According to GGA-PBEsol, Al<sub>2</sub>Ag<sub>2</sub>SeS<sub>3</sub> (C2) (under biaxial strain of -3% in the (001) plane) has a strain-induced change in total energy of 9.858 meV per atom and an avg. in-plane stress (+ = tension) of -2.393 GPa.